formula & case & theory & remark & result \\
\hline
one Si atom on a suspended h-BN monolayer with a B-centred tetravacancy (the B and its three nearest neighbours removed) & landing-site geometry & r2SCAN+rVV10 & bonds of the sheet break open & distance d from the membrane midplane 1.56 Å; partial charge on Si (Bader) 0.99 e; magnetic moment of Si inside the projector-augmented-wave sphere 0.00 Bohr magnetons; nearest-neighbour Si(guest)–B(sheet) separation 1.99 Å; largest atomic shift in the 2D host lattice 0.62 Å; net spin magnetic moment μ$_s$ 0.00 Bohr magnetons \\
one manganese atom on an unsupported 1H-MoSe$_2$ monolayer with two neighbouring columns of selenium removed & at its landing site & r2SCAN+rVV10 & this method missed its lab check & vertical distance from the sheet midplane 1.63 Å \\
one Pt atom on free-standing pristine monolayer 1H-WSe2, at 6% biaxial tension & at its deepest site & r2SCAN+rVV10 & - & vertical distance from the sheet midplane 0.00 Å; atoms-in-molecules (AIM) charge on Pt -0.28 e; m$_{Hirshfeld}$(Pt) 0.01 Bohr magnetons; total spin moment M$_{tot}$ 0.0 Bohr magnetons; shortest Pt–Se distance d$_{min}$ 2.43 Å; shortest Pt–W distance d$_{min}$ 2.58 Å \\
In adatom on free-standing 1H-phase MoS$_2$ monolayer under 4% biaxial tension with a top-face and a bottom-face S vacancy placed as close as possible & at its landing site & r2SCAN+rVV10 & this method missed its lab check & vertical distance from the sheet midplane 2.88 Å \\
Hf adatom on free-standing 1L 1H-MoSe$_2$ with a MoSe6 nanopore (one Mo and all six Se bonded to it absent) & at its landing site & r2SCAN+rVV10 & this method missed its lab check & vertical distance from the sheet midplane 0.79 Å \\
Hf adatom on a free-standing 1H-NbS$_2$ monolayer with a V_S2 column vacancy (top and bottom S of the same column missing) & at its landing site & rev-vdW-DF2 & the same calculation in r2SCAN+rVV10 missed its lab check & vertical distance from the sheet midplane 2.16 Å \\